First-principles data

RuPdSi4 (space group P4/mmm) by AM05 => enthalpy of formation -0.37 eV atom⁻¹
ordered Ga0.5Al1.5O3 (space group R3, rhombohedral) by DFT (LDA) => enthalpy of formation -3.11 eV atom⁻¹
BaPbHf2O6 (space group Amm2) by DFT (LDA) => enthalpy of formation -3.26 eV atom⁻¹
Ag3SeS2 (space group P4/mmm) by MACE-MPA-0 (machine-learned potential) => enthalpy of formation 0.28 eV atom⁻¹
ordered Ta0.5Nb0.5O2 (space group Cmmm, orthorhombic) by DFT (PBEsol) => enthalpy of formation -2.63 eV atom⁻¹
TaWMo2N4 (space group Pmm2, orthorhombic) by DFT (PBEsol) (remark: doubtful: it includes the strain energy of another functional's geometry) => enthalpy of formation -0.70 eV atom⁻¹
SnGeSe4 (space group P-3m1) by PET-OMat-S (machine-learned potential) (remark: doubtful: it includes the strain energy of another functional's geometry) => enthalpy of formation -0.20 eV atom⁻¹
ordered In0.25Ga0.25Al0.5N (space group P3m1, trigonal) by rSCAN => enthalpy of formation -0.91 eV atom⁻¹
Ca3Zn4P4 (space group Immm, orthorhombic) by revPBE (remark: doubtful: it includes the strain energy of another functional's geometry) => enthalpy of formation -0.59 eV atom⁻¹
Sn3As4 (space group P63/m, hexagonal) by DFT (PBEsol) => enthalpy of formation 0.19 eV atom⁻¹
rutile TaO2 (space group P42/mnm) by DFT (PBEsol) (remark: doubtful: it includes the strain energy of another functional's geometry) => enthalpy of formation -2.68 eV atom⁻¹
ordered Sn0.5Si0.5C (space group P3m1, trigonal) by PET-OMat-S (machine-learned potential) => enthalpy of formation 0.93 eV atom⁻¹
InAl2Sb3 (space group Cm, monoclinic) by MACE-MPA-0 (machine-learned potential) => enthalpy of formation -0.15 eV atom⁻¹
In2Ga2N3Sb (space group Pm, monoclinic) by DFT (PBE) (remark: doubtful: it includes the strain energy of another functional's geometry) => enthalpy of formation -0.04 eV atom⁻¹
TaWCN (space group P3m1) by optB86b-vdW (remark: doubtful: it includes the strain energy of another functional's geometry) => enthalpy of formation -0.51 eV atom⁻¹
TaNb3CN3 (space group R3m, rhombohedral) by DFT (LDA) (remark: doubtful: it includes the strain energy of another functional's geometry) => enthalpy of formation -1.21 eV atom⁻¹
Nb3AsP2 (space group Cm, monoclinic) by LAK (remark: doubtful: it includes the strain energy of another functional's geometry) => enthalpy of formation -0.88 eV atom⁻¹
NbTiV2Si4 (space group Pmmm, orthorhombic) by DFT (PBE) (remark: doubtful: it includes the strain energy of another functional's geometry) => enthalpy of formation -0.36 eV atom⁻¹
Nb2CSi (space group Pmmn, orthorhombic) by MACE-MPA-0 (machine-learned potential) => enthalpy of formation -0.39 eV atom⁻¹
HfSSe, sheet by MS2 => enthalpy of formation -1.52 eV atom⁻¹
B2NAs (space group P-6m2, hexagonal) by DFT (LDA) (remark: doubtful: it includes the strain energy of another functional's geometry) => enthalpy of formation 0.62 eV atom⁻¹
cubic cesium hexabromostannate(IV) by DFT (PBE) => enthalpy of formation -1.41 eV atom⁻¹
ordered Ga0.8Al0.2P0.4As0.6 (space group I-4m2, tetragonal) by DFT (PBEsol) => enthalpy of formation -0.37 eV atom⁻¹
La2Co3MnSi4 (space group P-4m2) by DFT (PBE) => enthalpy of formation -0.67 eV atom⁻¹